Calculated properties

(100)-oriented ordered In0.8Ga0.2As surface (I-4m2, No. 119), 8.5 Å thick film; LDA; EA: 4.15 eV
SrNiF4, (010) thin film, slab thickness of about 7 Å, indexed in the ordered cell, F atoms nearest the surface replaced with Br; PBEsol; EA: 5.79 eV